Computed values

interstitial oxygen in amorphous indium gallium zinc oxide (In:Ga:Zn = 2:1:1), at a site where it rests at charge 0 as a peroxide ion, with O bonded to In at 2.18 Å, Ga at 2.19 Å, In at 2.24 Å, and O bonded to In at 2.11 Å | DD-PBE0 (remark: a learned potential made the glass; not checked against measurements, and a related check on crystals missed; a single hole may be bound too weakly; one site in one model; a lower form of another sort isn't counted) | acceptor level (0/-1) below E$_c$ 0.44 eV | double acceptor level (-1/-2) below E$_c$ 1.87 eV | acceptor level (0/-1) above E$_v$ 2.72 eV | double acceptor level (-1/-2) above E$_v$ 1.28 eV